Simulation summary

amorphous SiO2 with 4.1 OH per nm², acetylacetone (enol) adsorbed, 1.45 nm² cell, gas at 10 Pa
functional: transition-state theory on optB88-vdW//r2SCAN+rVV10
remark: not checked against measurements; one patch of a glass that a learned potential made; the slab has a lower form
log10 of the equilibrium fractional coverage by the intact molecule, ignoring reactions (250 °C): -1.9